Simulation summary

1. In2GaAlO6 in P-6m2, Cd dopant on an In site, 1 of 6 replaced: PBEsol+D3(BJ) (remark: doubtful: it includes the strain energy of another functional's geometry) substitution energy 2.87 eV
2. Ga4PN3 in P3m1: DFT-PBEsol density of states within about 0.4 eV of the Fermi level 0.062 states/eV per atom
3. Zr3Mo3Si2 in R32, under -2% of biaxial strain in the (0001) plane ({111} on the underlying cubic axes): DFT (r2SCAN) density of states within about 0.4 eV of the Fermi level 0.924 states/eV per atom
4. ZrTa2C3 in P-3m1, Sc dopant on a Zr site, 1 of 4 replaced: DFT (r2SCAN) density of states within about 0.4 eV of the Fermi level 0.260 states/eV per atom
5. Al2In2GaP3As2 in Pm: DFT (LDA) (remark: doubtful: it includes the strain energy of another functional's geometry) energy of mixing from In4GaP3As2 and Al4GaP3As2 in the R3m structure 3.323 meV/atom
6. CsCl-type PdCu, (110) slab, 12.8 Å thick film: DFT-PBE mean distance to the nearest neighbour 2.598 Å, distance between the film's outermost nuclei 10.62 Å, shortest distance between two atoms 2.585 Å
7. PdTa2S4Se2 in C2/m: DFT (LDA) density of states within about 0.2 eV of the Fermi level 0.185 states/eV per atom
8. ordered Ge0.75Si0.25 in C2/m, (100) slab, 6.5 Å slab, dangling bonds saturated with H: DFT-PBEsol ionization potential 4.66 eV
9. Ga6Te3Se2S, sheet: DFT (LDA) (remark: doubtful) electron affinity 4.00 eV
10. MgCdSe2 in P3m1, (11-20) surface, 8.6 Å film: DFT-PBE calculated smallest direct gap 2.058 eV
11. 4H-silicon carbide in P63mc, (10-10) slab, 10.7 Å slab, dangling bonds saturated with H: DFT (LDA) ionization potential 5.16 eV
12. rock-salt cesium bromide, (001) slab, 14.4 Å thick film: revPBE+D3(BJ) ionization potential 5.54 eV [expt.: CsBr (Pm-3m): ionisation energy 7.29 eV (photoelectric threshold)]